First-principles data

* I4/mmm TiAl3(101) on P21/m Ir4Si5(100): r²SCAN+rVV10 ideal work of separation (W_sep) 3.99 J m-2, shortest nearest-neighbor distance across the interface 2.39 Å, interfacial contact potential -0.190 eV
* film of As2Te3 (100) on RbDyS2 (11-20), lattice match 2: r²SCAN+rVV10 ideal work of separation (W_sep) 0.257 J m-2, shortest nearest-neighbor distance across the interface 3.10 Å, interface dipole potential step ΔV 0.396 eV
* film of MoSi2 (001) on rhombohedral MoS2 (0001): r²SCAN+rVV10 (remark: this method failed a lab check: work of separation) ideal work of separation (W_sep) 0.551 J m-2
* film of Rb2PbCl6 (110) on GeS (001): r²SCAN+rVV10 ideal work of separation (W_sep) 0.415 J m-2, shortest nearest-neighbor distance across the interface 2.24 Å, interface dipole potential step ΔV 0.976 eV